{"compound": "MnPt2Cu5 intermetallic", "space_group": "No. 55", "method": "r2SCAN with spin–orbit coupling", "orbital moment μ_L of Mn for spins parallel to the c axis [μB]": 0.021, "orbital moment μ_L of Pt for spins parallel to the c axis [μB]": 0.017, "Mn orbital moment for magnetization along the b axis [μB]": 0.024, "Pt orbital moment for magnetization along the b axis [μB]": 0.015}
{"compound": "Ti2MnPtSb2 (titanium manganese platinum antimonide)", "space_group": "No. 160", "method": "r2SCAN with spin–orbit coupling", "orbital moment μ_L of Mn for spins parallel to the c axis [μB]": 0.037, "orbital moment of Mn for a-axis magnetisation [μB]": 0.019}
{"compound": "Mn2AsTe2", "space_group": "No. 166", "method": "r2SCAN with spin–orbit coupling", "orbital moment μ_L of Mn for spins parallel to the c axis [μB]": 0.038, "orbital moment μ_L of Te for spins parallel to the c axis [μB]": 0.044, "orbital moment of Mn for a-axis magnetisation [μB]": 0.039, "orbital moment of Te for a-axis magnetisation [μB]": 0.041}
{"compound": "NiIrB (nickel iridium boride)", "space_group": "No. 43", "method": "r2SCAN with spin–orbit coupling", "orbital moment μ_L of Ir for spins parallel to the c axis [μB]": 0.012, "Ni orbital moment for magnetization along the b axis [μB]": 0.018, "Ir orbital moment for magnetization along the b axis [μB]": 0.013}
{"compound": "CrRh2Ir intermetallic", "space_group": "No. 123", "method": "r2SCAN with spin–orbit coupling", "orbital moment of Cr for a-axis magnetisation [μB]": 0.018}
{"compound": "CoPt4Cu intermetallic", "space_group": "No. 123", "method": "r2SCAN with spin–orbit coupling", "orbital moment μ_L of Co for spins parallel to the c axis [μB]": 0.075, "Co orbital moment for magnetization along [110] [μB]": 0.040}
{"compound": "AgMnS2 (silver manganese sulfide)", "space_group": "No. 2", "method": "r2SCAN with spin–orbit coupling", "orbital moment μ_L of Ag for spins parallel to [0.42 1 −0.38] [μB]": 0.002, "orbital moment μ_L of Mn for spins parallel to [0.42 1 −0.38] [μB]": 0.000, "orbital moment μ_L of Ag for spins parallel to [−0.02 1 0.65] [μB]": 0.003, "orbital moment μ_L of Mn for spins parallel to [−0.02 1 0.65] [μB]": 0.004}
{"compound": "Hf4VIr3 intermetallic", "space_group": "No. 139", "method": "r2SCAN with spin–orbit coupling", "orbital moment μ_L of Hf for spins parallel to the c axis [μB]": -0.016, "orbital moment μ_L of V for spins parallel to the c axis [μB]": -0.054, "orbital moment of Hf for a-axis magnetisation [μB]": -0.012, "orbital moment of V for a-axis magnetisation [μB]": -0.036}
{"compound": "Hf3Zr3FeSn2", "space_group": "P-62m", "method": "r2SCAN with spin–orbit coupling", "orbital moment μ_L of Hf for spins parallel to the c axis [μB]": -0.009, "orbital moment μ_L of Zr for spins parallel to the c axis [μB]": 0.004, "orbital moment μ_L of Fe for spins parallel to the c axis [μB]": 0.033, "Hf orbital moment for magnetization along the b axis [μB]": -0.012, "Zr orbital moment for magnetization along the b axis [μB]": 0.003}
{"compound": "La2MgCo2 intermetallic", "space_group": "No. 71", "method": "r2SCAN with spin–orbit coupling", "orbital moment μ_L of Co for spins parallel to [1 −0.14 0] [μB]": 0.076}
{"compound": "GdO2 (gadolinium oxide)", "space_group": "No. 12", "method": "r2SCAN with spin–orbit coupling", "orbital moment μ_L of Gd for spins parallel to [1 0 0.02] [μB]": 0.015, "Gd orbital moment for magnetization along the b axis [μB]": 0.016}
{"compound": "MgMnGa intermetallic", "space_group": "No. 11", "method": "r2SCAN with spin–orbit coupling", "orbital moment μ_L of Mn for spins parallel to [1 0 0.68] [μB]": 0.012, "Mn orbital moment for magnetization along the b axis [μB]": 0.011}
{"compound": "Hf2Zr3Fe2 intermetallic", "space_group": "No. 12", "method": "r2SCAN with spin–orbit coupling", "orbital moment μ_L of Hf for spins parallel to [1 0 0.12] [μB]": -0.013, "orbital moment μ_L of Fe for spins parallel to [1 0 0.12] [μB]": 0.024, "Fe orbital moment for magnetization along the b axis [μB]": 0.024}
{"compound": "Fe3CoAl4 intermetallic", "space_group": "No. 123", "method": "r2SCAN with spin–orbit coupling", "orbital moment μ_L of Co for spins parallel to the c axis [μB]": 0.025, "orbital moment of Co for a-axis magnetisation [μB]": 0.030}
{"compound": "CrSn2F6", "space_group": "P-1", "method": "r2SCAN with spin–orbit coupling", "orbital moment μ_L of Cr for spins parallel to [1 0.27 −0.17] [μB]": -0.034, "orbital moment μ_L of Cr for spins parallel to [−0.14 0.80 1] [μB]": -0.011}
{"compound": "Sr2Ni2GeN", "space_group": "Immm", "method": "r2SCAN with spin–orbit coupling", "orbital moment of Ge for a-axis magnetisation [μB]": 0.004, "Ge orbital moment for magnetization along the b axis [μB]": 0.002, "N orbital moment for magnetization along the b axis [μB]": 0.005}
{"compound": "CoRhAl2 intermetallic", "space_group": "No. 123", "method": "r2SCAN with spin–orbit coupling", "orbital moment μ_L of Co for spins parallel to the c axis [μB]": 0.039, "orbital moment of Co for a-axis magnetisation [μB]": 0.036}
{"compound": "V12CrGe3 (vanadium chromium germanide)", "space_group": "No. 47", "method": "r2SCAN with spin–orbit coupling", "orbital moment μ_L of Cr for spins parallel to the c axis [μB]": -0.012}
{"compound": "ZrNbMn2 intermetallic", "space_group": "No. 139", "method": "r2SCAN with spin–orbit coupling", "orbital moment μ_L of Mn for spins parallel to the c axis [μB]": -0.002, "orbital moment of Mn for a-axis magnetisation [μB]": 0.003}
{"compound": "SrFeGe", "space_group": "P4/nmm", "method": "r2SCAN with spin–orbit coupling", "Fe orbital moment for magnetization along [1 −1 0] [μB]": 0.064, "orbital moment μ_L of Fe for spins parallel to the c axis [μB]": 0.066}
{"compound": "ZrCoGe (zirconium cobalt germanide)", "space_group": "No. 62", "method": "r2SCAN with spin–orbit coupling", "Zr orbital moment for magnetization along the b axis [μB]": 0.000, "orbital moment of Zr for a-axis magnetisation [μB]": 0.003}
{"compound": "VFeRhIr intermetallic", "space_group": "No. 119", "method": "r2SCAN with spin–orbit coupling", "orbital moment μ_L of Fe for spins parallel to the c axis [μB]": 0.064, "V orbital moment for magnetization along [110] [μB]": -0.005, "Fe orbital moment for magnetization along [110] [μB]": 0.060}
{"compound": "Zr3FeZn2", "space_group": "Cmmm", "method": "r2SCAN with spin–orbit coupling", "Fe orbital moment for magnetization along the b axis [μB]": 0.036, "orbital moment μ_L of Fe for spins parallel to the c axis [μB]": 0.036}
{"compound": "Tl2MnPdBr6 (thallium manganese palladium bromide)", "space_group": "No. 12", "method": "r2SCAN with spin–orbit coupling", "Mn orbital moment for magnetization along the b axis [μB]": 0.016, "orbital moment μ_L of Mn for spins parallel to [−0.24 0 1] [μB]": 0.015}